Computed values

β-Si3N4(0001) with 6.0 NH2 and 6.0 NH per nm², surface N atom (bonded to 2 H and Si, and to Ir of the adsorbate; 0.3 Å above the adsorbate-free surface's top heavy atom) beside the adsorbed product of the step N-H* + Ir(acac)3 → N-Ir(acac)2* + Hacac, coverage 0.67 per nm² by r2SCAN on r2SCAN+rVV10 geometries (remark: the product may have lower forms) → ground-state QTAIM charge of N -1.46 e, q_Bader(N) with the core hole (hole charge included) -1.37 e
(101) surface of α-cristobalite SiO2 with a single-silanol density of 4.9 nm⁻², N atom (in C8H22HfN3; bonded to 2 C and Hf; one of 2 alike) of the adsorbed product of the step O-Hf(NEt2)3* + NH3 → O-Hf(NH2)(NEt2)2* + HNEt2 (earlier: Hf(NEt2)4 binds at O-H and loses NEt2 as HNEt2), coverage 0.61 per nm² by r2SCAN on r2SCAN+rVV10 geometries (remark: the product may have lower forms) → ground-state QTAIM charge of N -1.28 e, q_Bader(N) with the core hole (hole charge included) -1.20 e, Bader electrons gained by the adsorbate upon core-hole creation (overestimates the charge transfer) 0.12, full span of initial-state N 1s XPS shifts within the set of like atoms (highest − lowest) 0.11 eV
(10-10)-oriented GaN whose outermost Ga atoms each carry one NH2 and whose outermost N atoms each carry one H, surface N atom (bonded to H and Ga, and to Mo of the adsorbate; 0.1 Å above the adsorbate-free surface's top heavy atom) beside the adsorbed product of the step N-H* + MoO2Cl2 → N-MoO2Cl* + HCl, coverage 1.01 per nm² by r2SCAN on r2SCAN+rVV10 geometries (remark: the product may have lower forms) → ground-state QTAIM charge of N -1.35 e, q_Bader(N) with the core hole (hole charge included) -1.26 e
clean AlN(10-10) slab, surface N atom (bonded to 3 Al, and to Ti of the adsorbate; level with the adsorbate-free surface's top heavy atom; one of 2 alike) beside intact adsorbed TiCl4, coverage 1.08 per nm² by r2SCAN on r2SCAN+rVV10 geometries (remark: partly dissociated, with a bond stretched by over 18%) → ground-state QTAIM charge of N -2.00 e, q_Bader(N) with the core hole (hole charge included) -1.61 e